Computed values

Within DFT (r2SCAN), CdCuAgSiSe4 [I-4, no. 82] is found to have a frequency of the highest phonon mode of 414 cm^-1, a frequency of the highest longitudinal optical (LO) mode at the Γ point of 414 cm^-1, an average phonon frequency of 155 cm^-1, a Debye temperature from the mean lattice vibrational frequency of 298 K, a largest frequency gap in the phonon band structure of 159 cm^-1 and a zero-point vibrational energy of 28.9 meV/atom.

Within r2SCAN+rVV10, CdSbP [C2, no. 5] is found to have a frequency of the highest phonon mode of 422 cm^-1, an average phonon frequency of 160 cm^-1, a Debye temperature from the mean lattice vibrational frequency of 308 K, a largest frequency gap in the phonon band structure of 91 cm^-1, a zero-point vibrational energy of 29.8 meV/atom and a specific isochoric heat capacity cv at T = 298 K of 0.264 kJ/(kg K).

PuLiCs2I6 [C2/m, no. 12] was studied in r2SCAN+rVV10, where its frequency of the highest phonon mode equals 284 cm^-1, its frequency of the highest longitudinal optical (LO) mode at the Γ point equals 284 cm^-1, its average phonon frequency equals 75 cm^-1, its Debye temperature from the mean lattice vibrational frequency equals 144 K, its largest frequency gap in the phonon band structure equals 58 cm^-1 and its zero-point vibrational energy equals 14.0 meV/atom.

AlIrFeZr [F-43m, no. 216] was studied in DFT (r2SCAN), where its frequency of the highest phonon mode equals 374 cm^-1, its frequency of the highest longitudinal optical (LO) mode at the Γ point equals 311 cm^-1, its average phonon frequency equals 216 cm^-1, its Debye temperature from the mean lattice vibrational frequency equals 414 K, its largest frequency gap in the phonon band structure equals 22 cm^-1 and its zero-point vibrational energy equals 40.1 meV/atom.

FeAgF5 [C2/c, no. 15] was studied in r2SCAN+U, where its frequency of the highest phonon mode equals 622 cm^-1, its frequency of the highest longitudinal optical (LO) mode at the Γ point equals 622 cm^-1, its average phonon frequency equals 258 cm^-1, its Debye temperature from the mean lattice vibrational frequency equals 495 K, its largest frequency gap in the phonon band structure equals 0 cm^-1 and its zero-point vibrational energy equals 47.9 meV/atom.

Within DFT (r2SCAN), Y2In [P63/mmc] is found to have a frequency of the highest phonon mode of 180 cm^-1, an average phonon frequency of 108 cm^-1, a Debye temperature from the mean lattice vibrational frequency of 208 K, a largest frequency gap in the phonon band structure of 0 cm^-1, a zero-point vibrational energy of 20.1 meV/atom and a specific isochoric heat capacity cv at T = 298 K of 0.249 kJ/(kg K).

MgHg4Te5 [P3m1] was studied in r2SCAN+rVV10 (remark: may be too low, without LO-TO splitting), where its frequency of the highest phonon mode equals 269 cm^-1.

Within DFT (r2SCAN), skutterudite IrAs3 is found to have a frequency of the highest phonon mode of 315 cm^-1, an average phonon frequency of 200 cm^-1, a Debye temperature from the mean lattice vibrational frequency of 384 K, a largest frequency gap in the phonon band structure of 0 cm^-1, a zero-point vibrational energy of 37.2 meV/atom and a specific isochoric heat capacity cv at T = 298 K of 0.220 kJ/(kg K).

Within DFT (r2SCAN), PtCs2H4 [P4_2/mnm, no. 136] is found to have a frequency of the highest phonon mode of 2069 cm^-1, an average phonon frequency of 635 cm^-1, a Debye temperature from the mean lattice vibrational frequency of 1218 K, a largest frequency gap in the phonon band structure of 774 cm^-1, a zero-point vibrational energy of 118.1 meV/atom and a specific isochoric heat capacity cv at T = 298 K of 0.227 kJ/(kg K).

Within DFT (r2SCAN), CrZn2MgN4 [Pmn2_1, no. 31] is found to have a frequency of the highest phonon mode of 871 cm^-1, a frequency of the highest longitudinal optical (LO) mode at the Γ point of 870 cm^-1, an average phonon frequency of 403 cm^-1, a Debye temperature from the mean lattice vibrational frequency of 773 K, a largest frequency gap in the phonon band structure of 137 cm^-1 and a zero-point vibrational energy of 74.9 meV/atom.

Ba2CuZn2P3 [P63/mmc] was studied in DFT (r2SCAN) (remark: may be too low, without LO-TO splitting), where its frequency of the highest phonon mode equals 302 cm^-1.

Within DFT (r2SCAN), OsCa2O6 [P4_2/mnm, no. 136] is found to have a frequency of the highest phonon mode of 847 cm^-1, an average phonon frequency of 362 cm^-1, a Debye temperature from the mean lattice vibrational frequency of 694 K, a largest frequency gap in the phonon band structure of 69 cm^-1, a zero-point vibrational energy of 67.2 meV/atom and a specific isochoric heat capacity cv at T = 298 K of 0.465 kJ/(kg K).

Sn2Ag2Sr [I4/mmm, no. 139] was studied in DFT (r2SCAN), where its frequency of the highest phonon mode equals 180 cm^-1.

Within DFT (r2SCAN), Cr3Si-type PtMo3 is found to have a frequency of the highest phonon mode of 261 cm^-1.

Within r2SCAN+U, NiCr2TiO6 [R3] is found to have a frequency of the highest phonon mode of 730 cm^-1, a frequency of the highest longitudinal optical (LO) mode at the Γ point of 712 cm^-1, an average phonon frequency of 400 cm^-1, a Debye temperature from the mean lattice vibrational frequency of 768 K, a largest frequency gap in the phonon band structure of 9 cm^-1 and a zero-point vibrational energy of 74.5 meV/atom.

BeCN2 [I-42d, no. 122] was studied in DFT (r2SCAN), where its frequency of the highest phonon mode equals 2295 cm^-1, its frequency of the highest longitudinal optical (LO) mode at the Γ point equals 2295 cm^-1, its average phonon frequency equals 696 cm^-1, its Debye temperature from the mean lattice vibrational frequency equals 1336 K, its largest frequency gap in the phonon band structure equals 732 cm^-1 and its zero-point vibrational energy equals 129.5 meV/atom.

PaOBr3 [C2/m, no. 12] was studied in r2SCAN+rVV10, where its frequency of the highest phonon mode equals 642 cm^-1, its average phonon frequency equals 164 cm^-1, its Debye temperature from the mean lattice vibrational frequency equals 315 K, its largest frequency gap in the phonon band structure equals 39 cm^-1, its zero-point vibrational energy equals 30.6 meV/atom and its specific isochoric heat capacity cv at T = 298 K equals 0.236 kJ/(kg K).

Within r2SCAN+rVV10, MoTeS [R3m, no. 160] is found to have a frequency of the highest phonon mode of 417 cm^-1, an average phonon frequency of 219 cm^-1, a Debye temperature from the mean lattice vibrational frequency of 420 K, a largest frequency gap in the phonon band structure of 71 cm^-1, a zero-point vibrational energy of 40.7 meV/atom and a specific isochoric heat capacity cv at T = 298 K of 0.263 kJ/(kg K).

ZrBaSi3O9 [P-6c2, no. 188] was studied in DFT (r2SCAN), where its frequency of the highest phonon mode equals 1120 cm^-1, its average phonon frequency equals 471 cm^-1, its Debye temperature from the mean lattice vibrational frequency equals 903 K, its largest frequency gap in the phonon band structure equals 120 cm^-1, its zero-point vibrational energy equals 87.6 meV/atom and its specific isochoric heat capacity cv at T = 298 K equals 0.507 kJ/(kg K).

CuMnP2O8 [P2_1/m, no. 11] was studied in r2SCAN+U (remark: may be too low, without LO-TO splitting), where its frequency of the highest phonon mode equals 1109 cm^-1.

Within DFT (r2SCAN), V2Co2GaSb [I-42d] is found to have a frequency of the highest phonon mode of 351 cm^-1, a frequency of the highest longitudinal optical (LO) mode at the Γ point of 351 cm^-1, an average phonon frequency of 220 cm^-1, a Debye temperature from the mean lattice vibrational frequency of 422 K, a largest frequency gap in the phonon band structure of 0 cm^-1 and a zero-point vibrational energy of 41.0 meV/atom.

Ag was studied in DFT (r2SCAN), where its frequency of the highest phonon mode equals 166 cm^-1, its average phonon frequency equals 106 cm^-1, its Debye temperature from the mean lattice vibrational frequency equals 204 K, its largest frequency gap in the phonon band structure equals 0 cm^-1, its zero-point vibrational energy equals 19.8 meV/atom and its specific isochoric heat capacity cv at T = 298 K equals 0.226 kJ/(kg K). In the lab, it shows a Debye temperature of 226 K.

GaPt2Zr2Sb [I-42d, no. 122] was studied in DFT (r2SCAN), where its frequency of the highest phonon mode equals 239 cm^-1, its frequency of the highest longitudinal optical (LO) mode at the Γ point equals 239 cm^-1, its average phonon frequency equals 153 cm^-1, its Debye temperature from the mean lattice vibrational frequency equals 294 K, its largest frequency gap in the phonon band structure equals 11 cm^-1 and its zero-point vibrational energy equals 28.5 meV/atom.

MnMoSe4 [P-6m2] was studied in r2SCAN+rVV10 (remark: may be too low, without LO-TO splitting), where its frequency of the highest phonon mode equals 349 cm^-1.